DFT results

Crystal & Symmetry & Case & Functional & Remark & Result \\
\hline
RhPt$_{4}$Al$_{5}$ & P4/m & neutral interstitial nitrogen atom (N$_\text{i}$), 30-atom supercell & r2SCAN meta-GGA & - & density of states within about 0.4 eV of the Fermi level 0.271 states/eV per atom \\
FeAlGe & P4$_{2}$/mmc & substitutional nickel on the iron site (Ni$_\text{Fe}$), substitution level 1/8 & r²SCAN+rVV10 & - & density of states within about 0.4 eV of the Fermi level 0.557 states/eV per atom \\
Pd2MnTe4 & I41/amd & As substituting for Te, 1 in 16 & BEEF-vdW & - & density of states within about 0.4 eV of the Fermi level 0.645 states/eV per atom; spin polarisation near the Fermi level -12.79 %; net spin moment of the cell 10.26 μB; largest spin moment on one atom 3.158 μB \\
Sc$_{6}$MnBi$_{2}$ & P$\bar{6}$2m & - & BLYP & - & density of states within about 0.4 eV of the Fermi level 0.868 states/eV per atom \\
Hf$_{2}$STe$_{3}$ & Pm & substitutional arsenic on the tellurium site (As$_\text{Te}$) (site 2 of 3), substitution level 1/12 & r²SCAN+D3(BJ) & - & density of states within about 0.4 eV of the Fermi level 0.199 states/eV per atom \\
TaNb$_{3}$C$_{2}$N$_{2}$ & P$\bar{6}$m2 & - & vdW-DF-cx & - & density of states within about 0.4 eV of the Fermi level 0.391 states/eV per atom \\
La$_{6}$RuTe$_{5}$ & C2/m & - & SCAN+rVV10 & - & density of states within about 0.4 eV of the Fermi level 0.666 states/eV per atom \\
4H(b)-TaSe$_{2}$ & - & substitutional ruthenium on the tantalum site (Ru$_\text{Ta}$) (site 2 of 2), substitution level 1/12 & HSE03 & - & density of states within about 0.4 eV of the Fermi level 0.345 states/eV per atom \\
Hf2Ni4ZnAl & P-3m1 & - & HISS & - & density of states within about 0.4 eV of the Fermi level 0.444 states/eV per atom \\
NbWIrO9 & P3 & Cl substituting for O (next to 1 Ir and 1 W), 1 in 27 & r2SCAN meta-GGA & - & density of states within about 0.4 eV of the Fermi level 0.319 states/eV per atom \\
Ni2Ag2In5Bi & P3m1 & Ga substituting for In (6-fold site), 1 in 15 & DFT (PBEsol) & - & density of states within about 0.4 eV of the Fermi level 0.424 states/eV per atom \\
Co$_{2}$AgCu$_{2}$ & R3m & substitutional lithium on the copper site (Li$_\text{Cu}$) (next to 6 Co and 6 Cu), substitution level 1/14 & BEEF-vdW & - & density of states within about 0.4 eV of the Fermi level 0.847 states/eV per atom; spin polarisation near the Fermi level -64.70 %; net spin moment of the cell 22.39 μB; largest spin moment on one atom 1.712 μB \\
LaPtAlSi2 & I4mm & neutral Al-on-La antisite, 45-atom cell & r²SCAN-L & - & density of states within about 0.4 eV of the Fermi level 0.360 states/eV per atom \\
InGa4P3NSb & Cm & - & WC & - & density of states within about 0.4 eV of the Fermi level 0.119 states/eV per atom \\
TaV$_{2}$ Laves phase & Fd$\bar{3}$m & substitutional scandium on the tantalum site (Sc$_\text{Ta}$), Sc doping level: 25% & WC+SOC & - & density of states within about 0.4 eV of the Fermi level 1.494 states/eV per atom \\
Ta2WVS8 & P-6m2 & Bi substituting for S (site 4 of 4), 1 in 24 & r²SCAN+D3(BJ) & - & density of states within about 0.4 eV of the Fermi level 0.449 states/eV per atom; largest spin moment on one atom 1.011 μB \\
Pd$_{4}$Au$_{2}$Ag & P1 & neutral gold vacancy (V$_\text{Au}$) (next to 3 Ag, 1 Au and 8 Pd), 28-atom supercell & MS-B86bl & - & density of states within about 0.4 eV of the Fermi level 1.093 states/eV per atom \\
Y4AuGaO & P21/m & neutral Au vacancy, 28-atom cell & r2SCAN meta-GGA & - & density of states within about 0.4 eV of the Fermi level 0.476 states/eV per atom \\
Ba$_{2}$Ru$_{3}$O$_{10}$ & C2/m & - & DFT-LDA & - & density of states within about 0.4 eV of the Fermi level 0.605 states/eV per atom \\
Nb4InSiC2 & P-6m2, hexagonal & Nb_i^0 center, 32-site supercell & optB88-vdW & - & density of states within about 0.4 eV of the Fermi level 0.428 states/eV per atom \\
L12 TiPd$_{3}$ & Pm$\bar{3}$m & substitutional arsenic on the palladium site (As$_\text{Pd}$), substitution level 1/24 & DFT (PBEsol) & - & density of states within about 0.4 eV of the Fermi level 0.892 states/eV per atom \\
La$_{2}$PdNi$_{3}$As$_{4}$ & P$\bar{4}$m2 & - & TM & doubtful: the average over energy may be far from the value at the Fermi level itself, and can even change the other way & density of states within about 0.4 eV of the Fermi level 0.487 states/eV per atom \\
V$_{2}$NiCu & P4/mmm & - & r2SCAN meta-GGA & - & density of states within about 0.4 eV of the Fermi level 0.976 states/eV per atom \\
CaZnIn & Pnma & - & GAM & - & density of states within about 0.4 eV of the Fermi level 0.509 states/eV per atom \\